compound, space group, system, theory, remark, result
ZrTiS2, P4mm, "(110) surface, 4.9 Å film", LDA, -, average DOS within approximately ±0.2 eV of the Fermi level 0.683 states/eV per atom
WMoGe2, -, "(10-10)-oriented film, roughly 8 Å in thickness, outermost Ge sites occupied by P", LDA, -, average DOS within approximately ±0.2 eV of the Fermi level 0.799 states/eV per atom
ReRu3 (0001), P6_3/mmc, 4.3 Å thin film, RPBE, -, average DOS within approximately ±0.2 eV of the Fermi level 1.237 states/eV per atom
Ni2Ge (010), Pnma, 7.7 Å thin film, r2SCAN, -, average DOS within approximately ±0.2 eV of the Fermi level 0.631 states/eV per atom
WAlN2, P3m1, "(11-20) surface, 9.0 Å film", PBE, -, average DOS within approximately ±0.2 eV of the Fermi level 0.268 states/eV per atom
NiSi, -, "(001)-oriented film, thickness t ≈ 8 Å", WC, -, average DOS within approximately ±0.2 eV of the Fermi level 0.508 states/eV per atom
4H-NbSe2, -, "ultrathin sheet, 3 monolayers", LDA, -, average DOS within approximately ±0.2 eV of the Fermi level 0.868 states/eV per atom
MnP, -, "(100)-oriented film, roughly 8 Å in thickness, outermost P sites occupied by B", LDA, -, average DOS within approximately ±0.2 eV of the Fermi level 0.690 states/eV per atom; spin polarization near E_F -35.49 %; highest spin magnetic moment among all atomic sites 2.328 μ_B
YCu, -, "(110)-oriented film, roughly 7 Å in thickness, outermost Y sites occupied by Zn", PBEsol, -, average DOS within approximately ±0.2 eV of the Fermi level 0.631 states/eV per atom
PdPtSbBi, P3m1, "(11-20) surface, 8.4 Å film", BLYP, doubtful, average DOS within approximately ±0.2 eV of the Fermi level 0.350 states/eV per atom
C54 TiSi2, Fddd, "(001) surface, 10.6 Å film", r2SCAN, -, average DOS within approximately ±0.2 eV of the Fermi level 0.540 states/eV per atom
beta-AgMgSb (100), -, 11.1 Å thin film, PBE+D3, -, average DOS within approximately ±0.2 eV of the Fermi level 0.154 states/eV per atom
LiCu2Sn, P63/mmc, "(10-10) surface, 3.6 Å film", PBE, -, average DOS within approximately ±0.2 eV of the Fermi level 0.397 states/eV per atom
Ta2HfSi6 (001), C222, 13.3 Å thin film, PBE, -, average DOS within approximately ±0.2 eV of the Fermi level 0.441 states/eV per atom
Hf2CN, R-3m, "(11-20) surface, 8.0 Å film", PBEsol, -, average DOS within approximately ±0.2 eV of the Fermi level 0.265 states/eV per atom
NiCu4, -, "(001) film, about 11 Å thick ({311} on the underlying cubic axes), with Fe for the outermost Cu", WC, -, average DOS within approximately ±0.2 eV of the Fermi level 0.734 states/eV per atom; spin polarization near E_F -49.58 %; highest spin magnetic moment among all atomic sites 2.839 μ_B
TaWS4, Cm, -, vdW-DF-cx, -, average DOS within approximately ±0.2 eV of the Fermi level 0.409 states/eV per atom
HfTe2, P-3m1, -, PW91, -, average DOS within approximately ±0.2 eV of the Fermi level 0.302 states/eV per atom; Fermi-surface average of v_F 5.089 10⁵ m/s
WSiC2, P63mc, "(11-20) surface, 4.7 Å film", PBE, -, average DOS within approximately ±0.2 eV of the Fermi level 0.329 states/eV per atom
Zr3Ti2C5, C2/m, -, PBE, -, average DOS within approximately ±0.2 eV of the Fermi level 0.150 states/eV per atom
TaNb2C3 (010), Immm, 6.7 Å thin film, PBEsol, doubtful, average DOS within approximately ±0.2 eV of the Fermi level 0.384 states/eV per atom
RhCuAl2 (110), P4/mmm, 8.4 Å thin film, PBEsol, -, average DOS within approximately ±0.2 eV of the Fermi level 0.429 states/eV per atom
CoCuGe2, Pmn2_1, -, r2SCAN, -, average DOS within approximately ±0.2 eV of the Fermi level 0.395 states/eV per atom
TiWMoNi (110), F-43m, 4.4 Å thin film, PBE, -, average DOS within approximately ±0.2 eV of the Fermi level 1.123 states/eV per atom
FeNbO2Se2, P2/m, "sheet, 2 layers", rev-vdW-DF2, -, average DOS within approximately ±0.2 eV of the Fermi level 0.602 states/eV per atom; spin polarization near E_F -27.55 %; highest spin magnetic moment among all atomic sites 2.642 μ_B
Pt2GeSi, -, "(100)-oriented film, ~8 Å thick ({110} of the parent tetragonal lattice), outermost Ge replaced by Ta", LDA, -, average DOS within approximately ±0.2 eV of the Fermi level 0.466 states/eV per atom
MoP (10-10), P6_3/mmc, 11.0 Å thin film, PBE, -, average DOS within approximately ±0.2 eV of the Fermi level 0.486 states/eV per atom
L11 NiCu (11-20), -, 7.4 Å thin film, r2SCAN, -, average DOS within approximately ±0.2 eV of the Fermi level 0.755 states/eV per atom; spin polarization near E_F -60.19 %; highest spin magnetic moment among all atomic sites 0.684 μ_B
NaBi, -, "(110) film, about 12 Å thick ({100} on the underlying cubic axes), with Ag for the outermost Na", r2SCAN, doubtful, average DOS within approximately ±0.2 eV of the Fermi level 0.526 states/eV per atom
IrPtGeSi (010), P2_1/m, 7.2 Å thin film, PBEsol, -, average DOS within approximately ±0.2 eV of the Fermi level 0.462 states/eV per atom
B20-type MnGe (001), -, 6.9 Å thin film, RPBE, -, average DOS within approximately ±0.2 eV of the Fermi level 0.686 states/eV per atom; spin polarization near E_F -4.46 %; highest spin magnetic moment among all atomic sites 2.796 μ_B
hexagonal close-packed Tc (0001), -, 13.2 Å thin film, PBE, -, average DOS within approximately ±0.2 eV of the Fermi level 0.811 states/eV per atom